Simulation summary

## monoclinic Li2CrBr4 (space group C2/m)
HSE06 results
V/N: 24.1 A^3/atom

## orthorhombic TiVNi8 (space group Pmmm)
SG4 results
density of states N(E) averaged over approximately EF ± 0.2 eV: 1.402 states/eV per atom

## trigonal LaCeCu2Si2 (space group P-3m1)
SevenNet-0 (machine-learned potential) results
C44: 28.10 GPa
Poisson's ratio (Voigt–Reuss–Hill average): 0.356
polycrystalline longitudinal elastic wave velocity vl: 4.391 km s⁻¹
polycrystalline transverse sound velocity: 2.074 km s⁻¹
ΘD (elastic): 253.6 K

## monoclinic PtS2F2 (space group C2/m), external pressure of 3 GPa
rev-vdW-DF2 results
V/N: 17.3 A^3/atom

## YAg2In2 (space group I4/mmm)
LDA results
ΔEf: -0.27 eV atom⁻¹

## monoclinic Cu2HfSSe2 (space group C2/m), -2.4% [010] uniaxial strain
GGA-PBEsol results
calculated VBM–CBM gap: 0.37 eV

## trigonal ZnO (zinc monoxide) (space group P3m1), +3.6% biaxial strain parallel to (0001), zero out-of-plane strain
rigid-ion Morse (force field) results
energy relative to the unstrained structure: 29.70 meV atom⁻¹
average in-plane normal stress (+ tensile, − compressive): 10.38 GPa

## rhombohedral CaNiCl6 (space group R-3)
HSE06 results
C33: 52.06 GPa
C44: 17.76 GPa
polycrystalline longitudinal elastic wave velocity vl: 3.907 km s⁻¹
polycrystalline transverse sound velocity: 2.167 km s⁻¹
ΘD (elastic): 250.6 K

## tetragonal LaPt2Zn2 (space group P4/mmm)
GGA-PBEsol results
B0: 124 GPa

## CrCl6 (space group P-31m)
LDA results
density of states N(E) averaged over approximately EF ± 0.2 eV: 0.804 states/eV per atom
electron spin polarization in an energy window around EF: 50.91 %
highest spin magnetic moment among all atomic sites: 0.859 μ_B

## KLiCdO2 (space group C2/m)
HSE06 results
conduction-band effective mass: 0.42 m₀

## triclinic C8H16N2O8S2 (space group P-1), external pressure of 4 GPa
SevenNet-0+D3(BJ) (machine-learned potential) results
remark: doubtful: it relaxed to a cell whose proportions differ from the given one's by over 8%
lowest ω_opt(Γ) (< 0 if imaginary): 46.85 cm⁻¹

## Zr2Si3Ge (space group Amm2), on the lattice of W2Si3Ge
r²SCAN results
avg. NN distance rNN: 2.548 Å
average nearest-neighbor distance at the 10-coordinate Zr site: 2.691 Å

## tetragonal Ti4AgAl5 (space group P4/mmm), +0.8% [001] uniaxial strain
r²SCAN results
lattice parameter a: 2.830 Å
c-axis lattice parameter: 20.14 Å
theoretical density: 4.471 g/cm3
avg. NN distance rNN: 2.818 Å
minimum first-shell distance around Ag: 2.830 Å
longest Ag bond length in the first coordination shell: 2.846 Å

## tetragonal Nb2Mo2AgCu3 (space group P4mm)
PET-OMat-S (machine-learned potential) results
V/N: 15.5 A^3/atom

## orthorhombic Hf3NbN4 (space group Fmmm)
GGA-PBEsol results
ΔEf: -1.81 eV atom⁻¹